Simulation summary

## LaZrSbO6 (P312)
vdW-DF-C09 results
V/N: 14.6 Å³ per atom

## BaNiSe2O8 (R-3)
LAK results
maximum local spin moment: 1.735 μB